La2SbTe3 (space group P4/nmm), (100) surface, 8.8 Å film
functional: HSE06
remark: doubtful: it includes the strain energy of another functional's geometry
E_surf: 0.59 J/m2

Ba2MgAu (space group R3m, No. 160), (11-20) face, t_film = 9.5 Å
functional: PBEsol
workfunction: 2.78 eV

Pd5InSe (space group P4/mmm, No. 123), Te at the Se position, site fraction 1/4
functional: LDA
remark: doubtful: it includes the strain energy of another functional's geometry
energy of substitution: -0.08 eV

Ni6Zn2Ge, (10-10)-cut slab, thickness t ≈ 12 Å (ordered-cell indices), Pd substitution at the outermost Ni sites
functional: HISS
density of electronic states g(E) within roughly 0.2 eV on either side of the Fermi level: 0.406 states/eV per atom

TiTaMoAl (space group P4mm, No. 99), Hf at the Ta position, site fraction 1/8
functional: r2SCAN
energy of substitution: 0.00 eV

Sc2TiRh3 (space group P4/mmm)
functional: r2SCAN-L
density of electronic states g(E) within roughly 0.2 eV on either side of the Fermi level: 0.727 states/eV per atom

BaCaSn2O6 (space group Pmn21, No. 31), neutral O vacancy (site 1 of 4), 40-atom cell, μ_i = μ_i(pure element)
functional: r2SCAN+rVV10
ΔE_f: 4.63 eV

B1 NpS
functional: PBEsol
magnetic moment: 1.92 μB per atom